Calculated properties

hybrid DFT (HSE06) run on wurtzite GaN (P6₃mc), complex of a Ca-for-Ga substitution and a vacancy on the N sublattice, charge +1, spin 1/2, about Cs symmetry, nucleus: Ga with 4 N at 1.92 to 1.99 Å, 5.31 Å from the atom with the most spin, mean of 2 alike (remark: rough, as it's sensitive to the k-mesh; the isotropic part lacks core polarization) finished: principal ⁶⁹Ga hyperfine value (smallest in size) = 19.4 MHz, principal ⁶⁹Ga hyperfine value (middle in size) = 19.6 MHz, principal ⁶⁹Ga hyperfine value (largest in size) = 24.1 MHz
hybrid DFT (HSE06) run on β-Ga₂O₃ (C2/m), complex of a N-for-O substitution and a native Ga interstitial, charge +1, spin 1/2, on the O site with 3 Ga at a mean 1.87 Å, about Cs symmetry, nucleus: Ga with 4 O at 1.85 to 2.14 Å and 1 Ga at 2.52 Å, part of the defect, 2.52 Å from the atom with the most spin (remark: this charge is never the stable one; the isotropic part lacks core polarization) finished: principal ⁶⁹Ga hyperfine value (smallest in size) = 1123 MHz, principal ⁶⁹Ga hyperfine value (middle in size) = 1130 MHz, principal ⁶⁹Ga hyperfine value (largest in size) = 1292 MHz
hybrid DFT (HSE06) run on cubic GaP, complex of a Si-for-Ga substitution and a vacancy on the P sublattice, charge +1, spin 1/2, about Cs symmetry, nucleus: Ga with 4 P at 2.35 to 2.39 Å, 3.9 Å from the atom with the most spin (remark: this charge is never the stable one; the isotropic part lacks core polarization) finished: principal ⁶⁹Ga hyperfine value (smallest in size) = 57.3 MHz, principal ⁶⁹Ga hyperfine value (middle in size) = 58.2 MHz, principal ⁶⁹Ga hyperfine value (largest in size) = 76.5 MHz
hybrid DFT (HSE06) run on zinc blende GaAs, Co-for-Ga substitution, charge -1, spin 3/2, about Td symmetry, nucleus: Ga with 4 As at 2.43 to 2.46 Å, 3.98 Å from the atom with the most spin, mean of 12 alike (remark: the isotropic part lacks core polarization) finished: principal ⁶⁹Ga hyperfine value (smallest in size) = 11.0 MHz, principal ⁶⁹Ga hyperfine value (middle in size) = 11.1 MHz, principal ⁶⁹Ga hyperfine value (largest in size) = 13.1 MHz